First-principles data

* SrTiP2O8 (C2/m): DFT (r2SCAN) cell parameter a 8.116 angstrom, lattice parameter b 5.209 angstrom, c lattice constant 7.361 angstrom, mass density 3.480 g/cc, mean nearest-neighbour distance 1.650 angstrom, lattice parameter β (conventional cell) 93.49 deg [expt.: SrTiP2O8 (C2/c): density 3.492 g/cm³ (single crystal, 298 K, X-ray density, single-crystal X-ray diffraction)]
* CdO (R3m): DFT (r2SCAN) cell parameter a 3.618 angstrom, c lattice constant 25.87 angstrom, mass density 6.542 g/cc, mean nearest-neighbour distance 2.193 angstrom, shortest bond length from Cd to its first coordination sphere 2.192 angstrom, first-shell Cd bond distance (max.) 2.214 angstrom [expt.: CdO (rock salt, Fm-3m): density 8.2386 g/cm³ (300 K, X-ray density)]
* FeCoNi4 (Pmm2): DFT (r2SCAN) cell parameter a 2.469 angstrom, lattice parameter b 3.530 angstrom, c lattice constant 7.414 angstrom, mass density 8.982 g/cc, mean nearest-neighbour distance 2.454 angstrom, mean interatomic distance between iron and its 12 nearest neighbouring atoms 2.489 angstrom
* Al2GeS (I-42d): hybrid DFT (HSE06) cell parameter a 5.571 angstrom, c lattice constant 11.33 angstrom, mass density 2.998 g/cc, mean nearest-neighbour distance 2.426 angstrom, shortest bond length from Ge to its first coordination sphere 2.426 angstrom, first-shell Ge bond distance (max.) 2.426 angstrom